Formula; Symmetry; Case; Theory; Remark; ²⁹Si a_iso [MHz]; ²⁹Si dipolar hyperfine coupling T (A∥ = a_iso + 2T) [MHz]
diamond cubic silicon; Fd-3m; Pt_Si–Se_Si complex, charge +1, spin 1/2, about C1 symmetry, nucleus: Si with 3 Si at 2.33 to 2.37 Å and 1 Pt at 2.34 Å, 2.34 Å from the atom with the most spin; PBEsol on HSE06 geometries; "sensitive to the k-mesh; rough, as it's sensitive to the k-mesh; the isotropic part lacks core polarization"; -29.5; -9.71
4H-silicon carbide; P6_3mc; Mg_Si–Mg_Si complex, 4H polytype, charge 0, spin 2, on the hexagonal site of Si and the quasi-cubic site of Si, about C1 symmetry, nucleus: Si with 4 C at 1.84 to 1.88 Å, 3.89 Å from the atom with the most spin; HSE; "a state with opposed spins is lower; the ground state is unsure; the isotropic part lacks core polarization"; 13.5; 0.25
low quartz (silicon dioxide); -; S_O–Vac_Si complex, charge +1, spin 1/2, about C1 symmetry, nucleus: Si with 4 O at 1.58 to 1.82 Å, part of the defect, 5.61 Å from the atom with the most spin; r2SCAN on HSE06 geometries; "this charge is never the stable one; the isotropic part lacks core polarization"; 0.01; -0.10
beta-silicon nitride; -; Se_N defect, charge -2, spin 1/2, on the N site with 3 Si at a mean 1.74 Å, about C1 symmetry, nucleus: Si with 3 N at 1.78 to 1.81 Å and 1 Se at 2.33 Å, with the most spin; HSE; "this charge is never the stable one; the isotropic part lacks core polarization"; -445; -33.8